Computed values

At the hybrid DFT (HSE06) level, Al$_6$Cd$_4$Te$_{13}$ (I$\bar{4}$3m) shows a calculated minimum direct band gap of 1.24 eV. According to hybrid DFT (HSE06), Sn$_3$Al$_2$Ga$_8$Mg$_3$P$_{16}$ (P$\bar{4}$2c) has a calculated minimum direct band gap of 2.19 eV and a calculated band-gap energy (incl. SOC) of 2.16 eV. At the hybrid DFT (HSE06) level, TiCa$_4$N$_4$ (P$\bar{1}$) shows a calculated minimum direct band gap of 2.63 eV. According to hybrid DFT (HSE06), Ca$_3$N$_4$ (P$\bar{1}$) has a calculated minimum direct band gap of 1.34 eV. At the hybrid DFT (HSE06) level, VTi$_2$GaO$_8$ (Pc) shows a calculated minimum direct band gap of 3.04 eV and a calculated band-gap energy (incl. SOC) of 3.01 eV. At the hybrid DFT (HSE06) level, Cu$_2$NaSbSe$_4$ (I$\bar{4}$2m) shows a calculated minimum direct band gap of 1.15 eV, a calculated band-gap energy (incl. SOC) of 1.09 eV, a density of 4.77 g cm⁻³ and an energy above the convex hull of competing phases of 18 meV/atom. According to hybrid DFT (HSE06), GaZnCaSr$_2$AsO$_4$ (P4/nmm) has a calculated minimum direct band gap of 1.27 eV and a calculated band-gap energy (incl. SOC) of 1.17 eV. According to hybrid DFT (HSE06), Hg4SeS3 (Pmn21) has a calculated minimum direct band gap of 0.30 eV. According to hybrid DFT (HSE06), AlLaCaGeO$_6$ (R3) has a calculated minimum direct band gap of 5.84 eV and a calculated band-gap energy (incl. SOC) of 5.71 eV. At the hybrid DFT (HSE06) level, K$_2$SiO$_3$ (Cmcm) shows a calculated minimum direct band gap of 5.58 eV, a density of 2.55 g cm⁻³ and an energy above the convex hull of competing phases of 15 meV/atom. In the lab, K2SiO3 (phase not stated) shows a density of 2.27 g/cm³. According to hybrid DFT (HSE06), VCsO$_3$ (Pbcm) has a calculated minimum direct band gap of 4.73 eV and a calculated band-gap energy (incl. SOC) of 4.71 eV. Experiment gives it an optical gap of 3.4 eV (approximate absorption edge). At the hybrid DFT (HSE06) level, scheelite WSrO$_4$ shows a calculated minimum direct band gap of 6.18 eV, a calculated band-gap energy (incl. SOC) of 6.13 eV, a density of 6.27 g cm⁻³ and an energy above the convex hull of competing phases of -124 meV/atom. Experiment gives it a density of 6.35 g/cm³ (scheelite, calculated from X-ray cell). At the hybrid DFT (HSE06) level, MgCu$_2$SiSe$_4$ (I$\bar{4}$2m) shows a calculated minimum direct band gap of 2.05 eV. At the hybrid DFT (HSE06) level, Dy$_2$O$_3$ (R$\bar{3}$m) (remark: 4f levels left out) shows a calculated minimum direct band gap of 5.05 eV. In the lab, Dy2O3 (Ia-3) shows a band gap of 5.0 eV. At the hybrid DFT (HSE06) level, AlSc$_3$C$_3$ (Pnma) shows a calculated minimum direct band gap of 0.65 eV. At the r2SCAN+rVV10 level, La2MgScSiN5 (P-1, No. 2) shows a calculated minimum direct band gap of 1.44 eV. According to hybrid DFT (HSE06), CdCa$_2$O$_3$ (Fddd) has a calculated minimum direct band gap of 4.15 eV and a calculated band-gap energy (incl. SOC) of 4.04 eV. According to HSE06+D3, Al$_3$MgLuTe$_3$S$_4$ (P$\bar{3}$m1) has a calculated minimum direct band gap of 2.92 eV, a calculated band-gap energy (incl. SOC) of 2.60 eV, a density of 4.36 g cm⁻³ and an energy above the convex hull of competing phases of 44 meV/atom. According to hybrid DFT (HSE06), NaAgGeF6 (P-31c) has a calculated minimum direct band gap of 4.80 eV, a calculated band-gap energy (incl. SOC) of 4.70 eV, a density of 3.96 g cm⁻³ and an energy above the convex hull of competing phases of 14 meV/atom. According to hybrid DFT (HSE06), Sc$_2$TeS$_2$ (Fdd2) has a calculated minimum direct band gap of 1.34 eV and a calculated band-gap energy (incl. SOC) of 1.13 eV. According to B3LYP, TiAlBi$_5$Si$_5$O$_{21}$ (P1) has a calculated minimum direct band gap of 4.53 eV, a density of 5.88 g cm⁻³ and an energy above the convex hull of competing phases of 78 meV/atom. According to hybrid DFT (HSE06), ordered Ba$_{0.2}$Ca$_{0.8}$S (I4/mmm) has a calculated minimum direct band gap of 3.17 eV and a calculated band-gap energy (incl. SOC) of 3.04 eV. According to hybrid DFT (HSE06), Mg$_4$LiS$_4$Cl (I4/mmm) has a calculated minimum direct band gap of 4.42 eV. At the hybrid DFT (HSE06) level, V$_2$SnI$_6$ (R3m) shows a calculated minimum direct band gap of 2.75 eV.